Ca$_{2}$Hf$_{3}$O$_{8}$ (space group C2/m, #12) | MACE-MPA-0 (machine-learned potential) | mean atomic volume 14.4 Å³/atom
IrIn2 (space group I4/mcm) | r²SCAN | mean atomic volume 20.1 Å³/atom
Mn2CoCu3Ni2 (space group Fmmm) | BEEF-vdW | mean atomic volume 12.1 Å³/atom
Cs$_{2}$HgF$_{6}$ (space group Fm-3m, #225) | SevenNet-0 (machine-learned potential) | mean atomic volume 23.2 Å³/atom
LiLuTe2 (space group P-3m1) | r²SCAN | mean atomic volume 27.7 Å³/atom
Cs$_{2}$SnBr$_{4}$I$_{2}$ (space group I4/mmm, #139) | HSE | mean atomic volume 41.7 Å³/atom
CdGdPd$_{2}$ (space group Fm-3m, #225) | MACE-MPA-0 (machine-learned potential) | mean atomic volume 20.0 Å³/atom
NbIr4Al5 (space group P4/mmm) | SevenNet-l3i5 (machine-learned potential) | mean atomic volume 14.5 Å³/atom